| Compound | Symmetry | Case | Theory | Remark | Result |
|---|---|---|---|---|---|
| Ni (001) on top of TaN (110) (rock salt structure) | - | - | r²SCAN+rVV10 | - | equilibrium interfacial distance d0 1.94 angstrom |
| In0.5Ga0.5As/Al0.6875Ga0.3125As0.5625Sb0.4375 on InP(001) | - | - | HSE06 + SOC | - | conduction-band offset (second layer minus the first layer) 0.928 eV; valence-band offset (first layer minus the second layer) -0.0535 eV; computed band gap of the first layer 0.652 eV; computed band gap of the second layer 1.53 eV |
| LiI (100)/Cu₂CdSnTe₄ (001) | - | - | r²SCAN+rVV10 | - | ideal work of separation (W_sep) 0.387 J m⁻²; shortest film–substrate distance 2.82 angstrom; interface dipole Δ -0.389 eV |
| MgCl₂ (0001)/CuAlS₂ (101) | - | - | r²SCAN+rVV10 | - | ideal work of separation (W_sep) 0.166 J m⁻²; shortest film–substrate distance 3.37 angstrom; interface dipole Δ -0.0554 eV |
| GeSe (001) on CeO₂ (110) | - | - | r²SCAN+rVV10 with HSE06 band edges | - | valence-band offset (film minus the substrate) 1.43 eV; conduction-band offset (film minus the substrate) -0.711 eV |
| Pm-3m HoTl(100) on F-43m BeS(110) | - | - | r²SCAN+rVV10 | - | shortest film–substrate distance 2.57 angstrom; interface dipole Δ -0.592 eV |
| InAs/Al₀.₄₃₇₅Ga₀.₅₆₂₅As₀.₁₂₅Sb₀.₈₇₅ interface, pseudomorphic on InP(001) | - | - | HSE06 + SOC | - | conduction-band offset (second layer minus the first layer) 1.11 eV; valence-band offset (first layer minus the second layer) -0.444 eV; computed band gap of the first layer 0.319 eV; computed band gap of the second layer 0.989 eV |
| TiAlN₂ (001) [rock salt (100)]/InF₃ (01-12) stack | - | - | r²SCAN+rVV10 with HSE06 band edges | this method failed a lab check: a barrier's change between two metals on one substrate | electron injection barrier -0.0757 eV; hole injection barrier 6.51 eV |
| LiBr (100) on CsBr (100) | - | - | r²SCAN+rVV10 with HSE06 band edges | - | valence-band offset (film minus the substrate) -2.72 eV; conduction-band offset (film minus the substrate) -2.15 eV |
| LuMo2SiC | Cmcm | - | DFT-r2SCAN | - | formation energy -0.44 eV per atom |
| GaAs0.0625Sb0.9375/In0.5Ga0.5As on InP(110) | - | - | HSE06 + SOC | - | conduction-band offset (second layer minus the first layer) -0.629 eV; valence-band offset (first layer minus the second layer) 0.845 eV; computed band gap of the first layer 0.428 eV; computed band gap of the second layer 0.644 eV |
| P63mc CdS(11-20) on P-1 Ca2V2O7(101) | - | - | r²SCAN+rVV10 with HSE06 band edges | - | valence-band offset (film minus the substrate) 1.76 eV; conduction-band offset (film minus the substrate) -0.556 eV |
| TcDyB₂ | Pnma | - | DFT-r2SCAN | - | energy liberated by reaction with solid Al 0.73 eV per Al atom; first-step aluminum uptake by weight of starting material 7.2 % |
| Pmn21 Te2SO7(010) on F-43m CdTe(100) | - | - | r²SCAN+rVV10 | - | ideal work of separation (W_sep) 0.186 J m⁻²; shortest film–substrate distance 2.74 angstrom; interface dipole Δ -0.417 eV |
| NaCuSi3S7 | P31 | (10-10) surface | DFT-r2SCAN | may be polar | surface energy per unit area 0.38 J m⁻² |
| tetragonal BaTiO₃ (110) on Ba₃In₂O₆ (001) | - | - | r²SCAN+rVV10 with HSE06 band edges | - | valence-band offset (film minus the substrate) -0.973 eV; conduction-band offset (film minus the substrate) 0.195 eV |
| BePt electrode on Al₂O₃ | - | - | DFT-r2SCAN | a learned potential made the glass | metal work function after separation from the dielectric 4.38 eV; W_sep (unrelaxed) 2.21 J m⁻² |
| Pt (100)/CaF₂ (111) stack | - | - | r²SCAN+rVV10 with HSE06 band edges | this method failed a lab check: a barrier's change between two metals on one substrate | electron injection barrier 4.72 eV; hole injection barrier 4.77 eV |
| Ta₄MgN₃ | R-3m | - | DFT-r2SCAN | - | formation energy -1.04 eV per atom |
| Im-3m Cr(110) on P42/nmc ZrO2(100) | - | - | r²SCAN+rVV10 | - | shortest film–substrate distance 2.05 angstrom; interface dipole Δ 2.70 eV |
| Ni₂Hf₄O | Fd-3m | - | DFT-r2SCAN | - | first-step magnesium uptake by weight of starting material 1.9 % |
| Sb/In₂AsP (001) Schottky contact | - | - | r²SCAN with HSE06 band edges | this method failed a lab check: a barrier's change between two contacts on one III–V crystal; this method failed a lab check: a barrier's change between two nitrides or other such compounds on Si or Ge | electron injection barrier 0.152 eV; hole injection barrier 0.599 eV |
| Mg₂PbO₄ | Imma | - | DD-r²SCANH with spin-orbit coupling | - | bandgap difference (lowest direct − fundamental, DD-r2SCANH) 0.00 eV |
| normal spinel magnesium aluminum oxide | - | - | DFT-HSE06 | - | computed band gap Eg 7.18 eV |